{"formula": "bare (010) face of beta-Ga2O3", "case": "C atom (in C6H16NSi; bonded to 3 H and C; one of 4 alike) of reacted SiH3(NiPr2) (split into C6H16NSi (on Ga and O) and H (on Ga)), adsorbate coverage of 0.73 per nm²", "xc": "PBEsol ΔSCF on r2SCAN+rVV10 geometries", "remark": "its lab check passed, but had no case like this; the surface is metastable, as it has a lower form; other products may be lower", "C 1s core-level binding energy (CLBE, from the surface's pre-adsorption vacuum level, aligned to one measured peak) [eV]": 290.78}
{"formula": "Cl:Si0.5Ge0.5(100)-(2×1) with both atoms of every dimer singly Cl-terminated", "case": "C atom (in C4H10AlO; bonded to 3 H and C; one of 2 alike) of reacted AlMe2(OiPr) (split into C4H10AlClO (with Cl from the slab, with no bond to the surface) and CH3 (on Ge)), adsorbate coverage of 0.82 per nm²", "xc": "PBEsol ΔSCF on r2SCAN+rVV10 geometries", "remark": "its lab check passed, but had no case like this; one random arrangement of the alloy; other products may be lower", "C 1s core-level binding energy (CLBE, from the surface's pre-adsorption vacuum level, aligned to one measured peak) [eV]": 289.50}
{"formula": "clean Rh(111)", "case": "C atom (bonded to 3 H and Pt, and to Rh of the surface) of intact adsorbed Pt(MeCp)Me3, adsorbate coverage of 1.01 per nm²", "xc": "RPBE ΔSCF on r2SCAN+rVV10 geometries", "remark": "its lab check passed, but had no case like this; partly dissociated, with a bond stretched by over 18%", "C 1s core-level binding energy relative to E_F (calibrated against one experimental peak) [eV]": 283.40}
{"formula": "Ru(0001), with a quarter layer of O in hcp hollows (2×2)", "case": "C atom (bonded to 3 H and C; one of 6 alike) of intact adsorbed 2,2,6,6-tetramethyl-3,5-heptanedione (enol), coverage 0.57 per nm²", "xc": "PBEsol ΔSCF on r2SCAN+rVV10 geometries", "remark": "its lab check passed, but had no case like this", "C 1s core-level binding energy relative to E_F (calibrated against one experimental peak) [eV]": 284.76}
{"formula": "hydroxylated (0001) surface of α-Al2O3 with a bridging OH density of 15.3 nm⁻²", "case": "C atom (in C5H5Co; bonded to H, 2 C and Co; one of 5 alike) of the adsorbed product of the step O-H* + CoCp2 → O-Co(C5H5)* + CpH, adsorbate coverage of 0.73 per nm²", "xc": "HSE06 ΔSCF on r2SCAN+rVV10 geometries", "remark": "its lab check passed, but had no case like this; the program warned about the relaxation's electronic state; the product may have lower forms", "C 1s core-level binding energy (CLBE, from the surface's pre-adsorption vacuum level, aligned to one measured peak) [eV]": 288.49}
{"formula": "bare Al(111)", "case": "C atom (in CO; bonded to O, and to Al of the surface) of the adsorbed product of the step CoCp(CO)2 → Co(C5H5)(CO)* + CO*, coverage 0.91 per nm²", "xc": "r2SCAN ΔSCF on r2SCAN+rVV10 geometries", "remark": "its lab check passed, but had no case like this; the product may have lower forms", "C 1s core-level binding energy relative to E_F (calibrated against one experimental peak) [eV]": 285.73}
{"formula": "bare TiN(100)", "case": "C atom (in C5H5; bonded to H and 2 C; C-C 1.39 to 1.43 Å; one of 2 alike) of reacted NiCp2 (split into C5H5Ni (on N) and C5H5 (on Ti)), coverage 0.86 per nm²", "xc": "PBEsol ΔSCF on r2SCAN+rVV10 geometries", "remark": "its lab check passed, but had no case like this; other products may be lower", "C 1s core-level binding energy relative to E_F (calibrated against one experimental peak) [eV]": 283.88}
{"formula": "bare Cu(100)", "case": "C atom (in CO; bonded to O, and to 4 Cu of the surface) of reacted Mo(CO)6 (split into C5MoO5 (on Cu) and CO (on Cu)), coverage 0.99 per nm²", "xc": "RPBE ΔSCF on r2SCAN+rVV10 geometries", "remark": "its lab check passed, but had no case like this; other products may be lower", "C 1s core-level binding energy relative to E_F (calibrated against one experimental peak) [eV]": 285.34}
{"formula": "OH-terminated anatase TiO2(001) (4.7 terminal OH nm⁻²)", "case": "C atom (in C3H6O; bonded to 3 H and C; one of 2 alike) of reacted acetone (turned into C3H7O2 (with OH from the slab, on Ti)), adsorbate coverage of 0.78 per nm²", "xc": "PBEsol ΔSCF on r2SCAN+rVV10 geometries", "remark": "the real surface's full reconstruction is left out; other products may be lower", "C 1s core-level binding energy (CLBE, from the surface's pre-adsorption vacuum level, aligned to one measured peak) [eV]": 290.12}
{"formula": "fluorinated monoclinic HfO2(001), with 7.6 bridging F per nm²", "case": "C atom (bonded to 3 H and C; one of 2 alike) of intact adsorbed acetylacetone (enol), coverage 0.95 per nm²", "xc": "PBEsol ΔSCF on r2SCAN+rVV10 geometries", "remark": "its lab check passed, but had no case like this; one of several forms of this termination; the surface is metastable, as it has a lower form", "C 1s core-level binding energy (CLBE, from the surface's pre-adsorption vacuum level, aligned to one measured peak) [eV]": 291.10}
{"formula": "clean Ta(110)", "case": "C atom (in C2H6N; bonded to 3 H and N; one of 2 alike) of the adsorbed product of the step Hf(NMe2)4 → Hf(NMe2)3* + NMe2*, adsorbate coverage of 0.81 per nm²", "xc": "RPBE ΔSCF on r2SCAN+rVV10 geometries", "remark": "its lab check passed, but had no case like this; the product may have lower forms", "C 1s core-level binding energy relative to E_F (calibrated against one experimental peak) [eV]": 285.42}
{"formula": "pristine MgO(100)", "case": "C atom (in C4F5; bonded to 2 C and F; C-C 1.33 to 1.40 Å, C-F 1.44 Å) of reacted hexafluorobutadiene (split into C4F5 (on Mg and O) and F (on Mg)), adsorbate coverage of 0.71 per nm²", "xc": "HSE06 ΔSCF on r2SCAN+rVV10 geometries", "remark": "its lab check passed, but had no case like this; other products may be lower", "C 1s core-level binding energy (CLBE, from the surface's pre-adsorption vacuum level, aligned to one measured peak) [eV]": 292.02}